When a Cl atom (in Cl3W; bonded to W, and to W of the surface) of reacted WCl5 (split into Cl3W (on W) and 2 × Cl (on W)) on clean (110) surface of tungsten (areal coverage of 0.88 per square nanometer) is calculated with PBEsol ΔSCF on r2SCAN+rVV10 geometries (remark: its lab check passed, but had no case like this; other products may be lower), the Cl 2p3/2 core-electron binding energy (CEBE) from EF on a scale anchored to one measured line is 199.14 eV.

We ran optB88-vdW//rev-vdW-DF2 on SiH3 adsorbed on Pt(111) (A = 1.29 nm²) and found that its average formation energy per adsorbate at a coverage of 0.8 nm⁻², relative to gas-phase SiH4 and H2 is -1.26 eV, its average formation energy per adsorbate at a coverage of 1.6 nm⁻², relative to gas-phase SiH4 and H2 is -1.28 eV, its average formation energy per adsorbate at a coverage of 2.3 nm⁻², relative to gas-phase SiH4 and H2 is -1.28 eV and its average formation energy per adsorbate at a coverage of 3.1 nm⁻², relative to gas-phase SiH4 and H2 is -1.29 eV.

We ran r²SCAN on Cr_i in YAl3N4 (Cm) (ordered alloy) (remark: this charge state isn't settled) and found that its closest chromium–nitrogen distance, charge state +5 is 1.75 Å, its closest chromium–nitrogen distance, charge state +3 is 1.95 Å, its closest chromium–nitrogen distance, charge state +2 is 1.97 Å, its closest chromium–nitrogen distance, charge state 0 is 1.91 Å and its closest chromium–nitrogen distance, charge state -1 is 1.87 Å.

We ran r2SCAN+rVV10 on the reaction MoO2Cl2 → MoOCl2* + O* (dissociative adsorption) on bare Ru(0001) (1.01 nm² cell) and found that its ZPE(adsorbed state before reaction) − ZPE(separated reactants) is 0.00 eV.

When the reaction C2H3O2* + H2 → AcOH + H* at a full inhibitor layer of acetic acid (bound by AcOH + OH* → C2H3O2* + H2O; 3.4 per nm²) on amorphous SiO2 surface with an OH density of 4.1 nm⁻² (supercell area of 1.45 nm²) is calculated with optB88-vdW//r2SCAN+rVV10 (remark: r2SCAN+rVV10 missed its lab check on layers' densities and losses; one patch of a glass that a learned potential made; the slab has a lower form), the energy barrier with respect to the adsorbed state is 1.80 eV, the transition-state level, with the zero of energy at the separated reactants is 1.64 eV, the ΔEr for forming the adsorbed products from the non-interacting reactants is 0.57 eV, the overall energy change of reaction from isolated reactants to isolated products is 1.22 eV and the by-product desorption energy is 0.66 eV.

When the reaction Si-CH3 + H2O → Si-OH + CH4 of one molecule with one Si-CH3 bond in Si22C22O33H66 supercell representing low-k OSG (SiCOH) with one terminal methyl per Si (one representative site, d(Si–C) = 1.84 Å, attacked Si bound to 3 O + 1 C, leaving C to 3 H + 1 Si, ∠Si–C–X = 109°, 111°, 113°) is calculated with PBE0-D3(BJ) on r2SCAN+rVV10 geometries (remark: not checked against measurements; the glass is a bond-switching model), the energy of the molecular precursor state relative to the gas-phase molecule plus the empty glass is -0.05 eV.

When V_N in AlN (aluminum nitride) (energetically preferred configuration in each charge state) is calculated with r²SCAN (remark: not checked against measurements), the relaxation volume of the defect with charge 0 is -0.2 Å³, the strain derivative of the formation energy in charge state 0 under tensile biaxial strain in the (001) plane is 23 meV/%, the rate of change of the formation energy with uniaxial-stress tensile strain along [100], q = 0, lowest value over orientations is -10 meV/% and the strain sensitivity of the defect formation energy under [100] uniaxial tensile stress, signed maximum over orientations (q = 0) is 44 meV/%.

We ran optB88-vdW//r2SCAN+rVV10 on H2 adsorbed on a full inhibitor layer of acetic acid (bound by AcOH + OH* → C2H3O2* + H2O; 4.1 per nm²) on amorphous TiO2 surface with an OH density of 4.1 nm⁻² (supercell area of 1.46 nm²) (remark: r2SCAN+rVV10 missed its lab check on layers' densities and losses; one patch of a glass that a learned potential made) and found that its adsorption energy of the intact molecule, negative when bound is -0.11 eV.